Computed values

TiCoSi (space group P-62m, #189), uniaxial [11-20] strain of +2.4%
functional: rev-vdW-DF2
density of states within about 0.2 eV of the Fermi level: 0.772 states/eV per atom

Ti2W (space group P-3m1, #164)
functional: HSE
density of states within about 0.2 eV of the Fermi level: 1.111 states/eV per atom
mean Fermi velocity: 3.242 10⁵ m/s

MnCo4Ga3 (space group R-3m, #166), (0001) biaxial strain, ε = -2.4%
functional: r²SCAN
density of states within about 0.2 eV of the Fermi level: 0.518 states/eV per atom
spin polarisation near the Fermi level: 33.67 %
largest spin moment on one atom: 3.266 μB
energy relative to the unstrained cell: 17.50 meV/atom
mean in-plane stress, positive in tension: -10.30 GPa

AlNiP (space group P-6m2, #187), fixed MgNiP cell
functional: DFT-LDA
density of states within about 0.2 eV of the Fermi level: 0.424 states/eV per atom
mean Fermi velocity: 7.375 10⁵ m/s
largest spin moment on one atom: 0.000 μB